Calculations on tetragonal Pt2AgGa [I4/mmm] with PBEsol yield an atomic volume of 15.1 A^3/atom.

With rev-vdW-DF2, we obtain for rhombohedral GaMg2Ge [R3m] a density of states N(E) averaged over approximately EF ± 0.2 eV of 0.408 states/eV per atom and a mean magnitude of the group velocity on the Fermi surface of 7.886 10⁵ m/s.

Calculations on tetragonal AgNiZn2 [P4/mmm] with r2SCAN yield an ab-plane ρ × λ of 8.139 10⁻¹⁶ Ω m² and a ρ0 × λ (∥ c) of 7.189 10⁻¹⁶ Ω m².

With PET-OMat-S (machine-learned potential), we obtain for orthorhombic Fe2PdPtNi4B4 [Amm2] a largest normal-mode wavenumber at the simulation cell's Brillouin-zone center of 526.7 1/cm and a formation energy referenced to the Fmm2 phases of FePdNi2B2 and FePtNi2B2 of -0.993 meV per atom.

Calculations on trigonal PSeCl [P3m1] (in the unit cell of AsSeCl) with r2SCAN+D3(BJ) yield a theoretical bandgap of 0.94 eV.

With MS1, we obtain for orthorhombic LaInOSe2 [Aem2] a theoretical Eg (direct) of 1.448 eV.

Calculations on tetragonal BaCa2La [P4/mmm] with PBEsol yield a C13 of 15.10 GPa, a C33 of 20.41 GPa, a C44 of 18.43 GPa, a Poisson's ratio νH in the Hill approximation of 0.255, a longitudinal sound velocity vl (polycrystalline) of 3.001 km/s and a speed of sound (shear waves, polycrystal) of 1.720 km/s.

Calculations on rhombohedral InAl4PSb4 [R3m] with PBEsol yield an atomic volume of 28.3 A^3/atom.